First-principles data

Formula & Symmetry & System & Functional & Remark & Result \\
\hline
Cs2RbCoF6 & P-1 & - & PBE+U & - & volume 20.3 Å³ per atom \\
Ba2ZrSnO6 & P4/mmm & - & DFT-PBEsol & - & static dielectric constant 34.0 \\
SrPbTi2O6 & P4/mmm & (001) biaxial strain, ε = -2% & DFT-PBEsol & doubtful & mean electron effective mass 0.60 electron masses \\
CoNiGeSi & P21 & +3% biaxial strain in the (010) plane & DFT-r2SCAN & - & density of states within about 0.2 eV of the Fermi level 0.444 states/eV per atom \\